Calculated properties

Th5O8Se2 (I4/mmm, #139)
functional: r2SCAN
density: 9.72 g/cm³
energy above competing phases: 3 meV/atom
cohesive energy: 7.64 eV/atom